First-principles data

[RPBE on r²SCAN geometries] substitutional gold on an titanium site in a-TiB2, averaged over sites (remark: not checked against measurements; a learned potential made the glass; other atoms move most in some hops; some hops don't start from their lowest state; some hops end in hardly any well; sites were chosen for an easy hop of the host's atom): jump barrier into an adjacent titanium vacancy = 0.79 eV
[DFT (r2SCAN)] substitutional phosphorus on an titanium site in a-TiB2, averaged over sites (remark: not checked against measurements; a learned potential made the glass; some hops end in hardly any well; sites were chosen for an easy hop of the host's atom): jump barrier into an adjacent titanium vacancy = 0.59 eV